PET-OMAD-S (machine-learned potential) predicts that Hf₂N₂S (P6₃/mmc) has a formation energy of -1.9 eV/atom.